Simulation summary

Task: estimate the DFT (r2SCAN) result for Ni10GeB3 (Fm-3m).
Answer: field gradient Vzz (Ge) 0.00 ×10²¹ V/m², field gradient Vzz (B) 0.06 ×10²¹ V/m², field gradient's asymmetry (B) 0.00, quadrupole coupling size (B) 0.062 MHz and highest NQR line (B) 0.031 MHz

Task: estimate the r2SCAN+rVV10 result for PbGe3Br8 (R-3m, #166).
Answer: field gradient Vzz (Pb) 5.09 ×10²¹ V/m², field gradient's asymmetry (Pb) 0.00, field gradient Vzz (Ge) 1.04 ×10²¹ V/m², field gradient's asymmetry (Ge) 0.10, quadrupole coupling size (Ge) 4.94 MHz and highest NQR line (Ge) 0.823 MHz